DFT results

LAK on r²SCAN geometries gives GaP (F-43m) at 6.25% Cd occupancy of the Ga site (1.5×10²¹ Cd atoms per cm³) (periodic neutral impurities, r2SCAN lattice of the undoped host, spin-orbit coupling neglected) (remark: not checked against measurements) an undoped-host L-valley offset E_L − E_c of 0.234 eV, a L-valley energy shift with respect to the CB edge due to doping of -0.059 eV, a position of the Γ conduction-band minimum relative to E_c before doping of 0.657 eV and a shift of the Γ-point conduction band valley relative to E_C after doping of -0.026 eV. HSE06 + transition-state theory with a kT/h prefactor gives a Si3≡C• dangling bond near the SiO2/4H-SiC(1-100) interface (1.2 Å into the 4H-SiC from interface 2, total charge 0, reaction: C• + H2 → C-H + H) (remark: one path at one site in one model; this method missed its lab check) a log₁₀ of the forward reaction rate (s⁻¹) including zero-point energy at 125 °C of 3.4, a log₁₀ of the forward reaction rate (s⁻¹) including zero-point energy at 400 °C of 7.5, a decadic logarithm of the ZPVE-corrected rate constant of the reverse reaction in s⁻¹ at 125 °C of 5.0 and a decadic logarithm of the ZPVE-corrected rate constant of the reverse reaction in s⁻¹ at 400 °C of 8.5.